{"compound": "HZO", "space_group": "Pc, #7", "system": "Al at the Zr position adjacent to La at the Hf position, alloy with ordered site occupancy", "method": "HSE", "remark": "the host may rearrange around Al_Zr–La_Hf(0)", "binding energy of the complex for Al_{Zr}⁰ + La_{Hf}⁰ -> (Al_{Zr}–La_{Hf})⁰ (positive = bound) [eV]": 1.42}
{"compound": "baddeleyite-type hafnia", "system": "Hf vacancy defect adjacent to Li in an interstitial position", "method": "HSE", "remark": "the host may rearrange around v_Hf(-2)", "binding energy of the complex for Vac_{Hf}²⁻ + Li_{i}⁺ -> (Vac_{Hf}–Li_{i})⁻ (positive = bound) [eV]": 3.18}
{"compound": "α-aluminum oxide", "system": "Y at the Al position adjacent to an Al vacancy defect", "method": "HSE", "remark": "the host may rearrange around Y_Al–v_Al(+3); Y_Al–v_Al can rearrange into a lower defect; v_Al(+2) can rearrange into a lower defect; the host may rearrange around v_Al(+2); v_Al can rearrange into a lower defect", "binding energy of the complex for Y_{Al}⁺ + Vac_{Al}²⁺ -> (Y_{Al}–Vac_{Al})³⁺ (positive = bound) [eV]": 0.54}
{"compound": "periclase (magnesia)", "system": "N at the O position adjacent to H in an interstitial position", "method": "HSE", "remark": "N_O–H_i(+4) may not be converged", "binding energy of the complex for N_{O}³⁺ + H_{i}⁺ -> (N_{O}–H_{i})⁴⁺ (positive = bound) [eV]": -0.60}
{"compound": "monoclinic ZrO2", "space_group": "P21/c", "system": "Ge on Zr's site next to a vacancy of Zr", "method": "r²SCAN", "remark": "Ge_Zr–v_Zr(-6) may not be converged; v_Zr can rearrange into a lower defect", "binding energy of the complex for Ge_{Zr}²⁻ + Vac_{Zr}⁴⁻ -> (Ge_{Zr}–Vac_{Zr})⁶⁻ (positive = bound) [eV]": -0.65}
{"compound": "zinc blende gallium(III) arsenide", "system": "Se at the As position adjacent to Si at the Ga position", "method": "HSE", "binding energy of the complex for Se_{As}⁺ + Si_{Ga}⁺ -> (Se_{As}–Si_{Ga})²⁺ (positive = bound) [eV]": -0.58, "binding energy of the complex for Se_{As}⁺ + Si_{Ga}⁺ + 2 e⁻ -> (Se_{As}–Si_{Ga})⁰ (positive = bound) [eV]": -0.05}
{"compound": "quartz (silicon dioxide)", "space_group": "P3221, #154", "system": "Zr at the Si position adjacent to Na in an interstitial position", "method": "HSE", "binding energy of the complex for Zr_{Si}⁰ + Na_{i}⁺ -> (Zr_{Si}–Na_{i})⁺ (positive = bound) [eV]": 0.16}
{"compound": "zinc blende SiGe", "system": "As at the Si position adjacent to F in an interstitial position, alloy with ordered site occupancy", "method": "r²SCAN", "remark": "F_i can rearrange into a lower defect", "binding energy of the complex for As_{Si}⁺ + F_{i}⁻ -> (As_{Si}–F_{i})⁰ (positive = bound) [eV]": 0.36}
{"compound": "diamond-cubic Ge", "space_group": "Fd-3m", "system": "Al on Ge's site next to Si on Ge's site", "method": "HSE", "binding energy of the complex for Al_{Ge}⁻ + Si_{Ge}⁰ -> (Al_{Ge}–Si_{Ge})⁻ (positive = bound) [eV]": -0.04}
{"compound": "beta-gallium(III) oxide", "space_group": "C2/m, #12", "system": "In at the Ga position adjacent to S at the O position", "method": "PBE0", "binding energy of the complex for In_{Ga}⁰ + S_{O}²⁺ -> (In_{Ga}–S_{O})²⁺ (positive = bound) [eV]": -0.04, "binding energy of the complex for In_{Ga}⁰ + S_{O}⁰ -> (In_{Ga}–S_{O})⁰ (positive = bound) [eV]": -0.10}
{"compound": "rutile stannic oxide", "space_group": "P42/mnm, #136", "system": "N at the O position adjacent to Sb at the Sn position", "method": "HSE", "remark": "N_O–Sb_Sn(+6) may not be converged; the host may rearrange around N_O–Sb_Sn(+6); N_O(+5) can rearrange into a lower defect; N_O(+5) may not be converged; the host may rearrange around N_O(+5)", "binding energy of the complex for p-type limit, E_F = E_v (positive = bound) [eV]": -0.68}
{"compound": "wurtzite gallium(III) nitride", "system": "C at the N position adjacent to F in an interstitial position", "method": "HSE", "remark": "C_N–F_i can rearrange into a lower defect; F_i can rearrange into a lower defect", "binding energy of the complex for C_{N}⁰ + F_{i}⁰ -> (C_{N}–F_{i})⁰ (positive = bound) [eV]": 2.14, "binding energy of the complex for C_{N}⁻ + F_{i}⁻ -> (C_{N}–F_{i})²⁻ (positive = bound) [eV]": -0.33}